Computed values

At the r2SCAN level, orthorhombic La2O7Ti2 (Cmc21, #36) (under biaxial strain of +3% in the (001) plane) shows a largest Ti–ligand distance in the first coordination shell of 2.152 Å.
At the PBE level, O6Si2Ti (C222, #21) (under biaxial strain of -2% in the (001) plane) shows a largest Ti–ligand distance in the first coordination shell of 1.809 Å and an out-of-plane strain normal to (001) of 2.449 %.
According to PBEsol, Ca2MnO8Ti2 (C2/m, #12) (under biaxial strain of +2% in the (001) plane) has a largest Ti–ligand distance in the first coordination shell of 2.108 Å and an out-of-plane strain normal to (001) of -1.963 %.
According to PBEsol, Ti2N2O (Cmc21) has a largest Ti–ligand distance in the first coordination shell of 1.914 Å.
According to PBEsol, ZrTiO4 (Cmmm) (-0.5% biaxial strain in the (001) plane) has a largest Ti–ligand distance in the first coordination shell of 1.993 Å and an out-of-plane strain normal to (001) of 0.346 %.
At the PBEsol level, HfO8Ti3 (C222, #21) (+0.75% uniaxial strain parallel to [100]) shows a largest Ti–ligand distance in the first coordination shell of 2.046 Å and a mean strain normal to the load axis of -0.318 %.
According to PBE, ZrTiNbN3 (Imm2) (-1.5% uniaxial strain along [100]) has a largest Ti–ligand distance in the first coordination shell of 2.220 Å and a mean strain normal to the load axis of 0.391 %.
According to PBEsol, TiIrCo2Si4 (Pm) (at 12 GPa) has a largest Ti–ligand distance in the first coordination shell of 2.743 Å and a (V − V0)/V0 of -5.266 %.